Computed values

Compound, System, Method, Remark, ΔE‡ relative to the adsorbed reactants [eV], Saddle-point energy relative to the reactant asymptote [eV], Transition-state energy relative to the adsorbed products [eV]
α-cristobalite SiO₂(101) with a single-silanol density of 4.9 nm⁻², "reaction O-Al(OMe)2* + H2O → O-Al(OH)(OMe)* + MeOH (co-reactant's ligand exchange; following O-H* + Al(OMe)3 → O-Al(OMe)2* + MeOH; the grafted Al is bonded to one O and one OH of the surface), 1.63 nm² supercell", HSE06-D3(BJ)//r2SCAN+rVV10, r2SCAN+rVV10 missed its lab check on barriers, 0.36, -0.62, 0.13